Task: estimate the r2SCAN+rVV10 result for tetragonal (P42/nmc) ZrO2 with uncompensated vacancies on 3.12% of the O sites (clamped to the polar phase's (001) plane at 0% biaxial strain, in its own lowest orientation, Zr32O62 cell).
Answer: volume per cation site 33.80 Å³ and mean in-plane stress (positive if tensile) 1.9 GPa

Task: estimate the r2SCAN+rVV10 result for calcium-doped ZrO2, antipolar orthorhombic phase (Pbca), 3.12% of cation sites doped, 1.56% of oxygen sites vacant as compensation (in-plane lattice fixed to the polar phase's (001) plane at -3% biaxial strain, most stable orientation of this phase, one Zr31CaO63 special quasirandom structure).
Answer: volume per cation site 33.39 Å³ and mean in-plane stress (positive if tensile) -3.8 GPa

Q: What does r2SCAN+rVV10 give for La-doped wurtzite Al0.75Sc0.25N with La on 16.7% of cation sites ((0001)-oriented film at -2% biaxial strain, single Al28Sc12La8N48 special quasirandom structure)?
A: The volume per cation site is 25.00 Å³, the c/a ratio is 1.612, the mean internal parameter u is 0.3838 and the mean in-plane stress (positive if tensile) is -4.8 GPa.

Task: estimate the r2SCAN+rVV10 result for Gd-doped wurtzite GaN with Gd on 8.33% of cation sites ((0001)-oriented film at -1% biaxial strain, single Ga44Gd4N48 special quasirandom structure).
Answer: volume per cation site 23.33 Å³, c/a ratio 1.641, mean internal parameter u 0.3761 and mean in-plane stress (positive if tensile) -4.0 GPa